Calculated properties

[HSE06] Ca₂VO₃ in No. 164, (101̄2) surface plane, terminated by Ca₂VO₃ over Ca₂VO₃, from the bulk band edges: EA = -0.73 eV
[HSE06] BaAl₂Se₄ in No. 66, (010) surface plane, terminated by a half layer of Ba over Se, from the bulk band edges: EA = 0.64 eV
[HSE06] SrCuAs in No. 194, (0001) surface plane, terminated by a half layer of Sr over CuAs, from the bulk band edges (remark: The ionisation energy lies outside the usual range, so it may be wrong): EA = 1.03 eV
[r²SCAN+U] CsV(SO₄)₂ in No. 147, (101̄0) surface plane, terminated by O over SO, from the bulk band edges: EA = 5.18 eV
[HSE06] Ge₂SiS₄ in No. 14, (100) surface plane, terminated by Ge over S, from the bulk band edges: EA = 3.01 eV
[r²SCAN+rVV10] Ag₂RuO₂F₄ in No. 12, (001) surface plane, terminated by O over Ag, from the bulk band edges: EA = 5.51 eV
[r²SCAN+U] CoSb2O6 in P42/mnm, (001) surface, ending in SbO2 over SbO2, from the bulk band edges: EA = 4.77 eV
[r²SCAN+rVV10] SnSO₄ in No. 2, (010) surface plane, terminated by O over O and Sn, from the bulk band edges: EA = 2.22 eV
[r²SCAN] Ta₂MoO₆ in No. 12, (310) surface plane, terminated by O over O, TaO and Mo, from the bulk band edges: EA = 4.15 eV
[HSE06] Gd₃CI₃ in No. 11, (001) surface plane, terminated by 2 I over Gd, from the bulk band edges: EA = 3.03 eV
[HSE06] TiAuIn in No. 216, (100) surface plane, terminated by TiIn over Au, from the bulk band edges: EA = 4.01 eV
[HSE06] α-Li₃AlH₆, (213̄4) surface plane, terminated by Li₂H₃ over Li₂Al₂H₆, from the bulk band edges: EA = 1.02 eV